First-principles data

F⁻-induced scission of the In–O bond of In(OH)$_{2}$(H$_{2}$O)-OSi(OH)$_{3}$ (a model cluster for In silicate) in water, microsolvated by 3 extra waters, 1 mol/L etchant, metal binds the entering ligand first / ωB97M-V/SMD//B3LYP-D4 (remark: this method missed its lab check; includes the metal's uptake of water; the metal may hold too few waters; forms with a further bridge, which can be much lower, were left out) / E$_{el}$(reactant complex) − E$_{el}$(separated reactants) -98.6 kJ mol⁻¹ / E$_{el}$(TS1, In-F formation) − E$_{el}$(separated reactants) -83.0 kJ mol⁻¹ / electronic energy of the first intermediate (bond intact, new non-water ligand on the metal) relative to the separated reactants -124.2 kJ mol⁻¹ / electronic energy of the transition state involving 2 hydrogen transfers (TS2) referenced to the infinitely separated reactants -73.7 kJ mol⁻¹ / relative electronic energy of intermediate 2 with the bond uncleaved and a new ligand other than water at the metal center (separated reactants = 0) -96.7 kJ mol⁻¹ / electronic energy of the indium–oxygen bond cleavage transition state (TS3) referenced to the infinitely separated reactants -84.8 kJ mol⁻¹
pristine Ru(0001), (cyclopentadienyl)tris(dimethylamido)hafnium adsorbed on a full inhibitor layer of trimethylamine (bound by NMe3 → C3H8N* + ½ H2; 3.2 per nm²), less one molecule per cell,, surface cell area 1.57 nm² / r2SCAN+rVV10 / shortest H–Ru distance between the molecule and the surface (H in the molecule, Ru in the surface) 2.25 angstrom / z(Hf, precursor) − z(top heavy atom, undisturbed layer) 2.7 angstrom / net Bader charge of the adsorbed molecule -0.04 e